We ran r2SCAN, for the best-conducting or the mean polarisation on Sc₃Hf₅N₈ in R3̄m and found that its lowest plasmon excitation energy (polarization-averaged or polarized along the best-conducting direction) is 2.77 eV.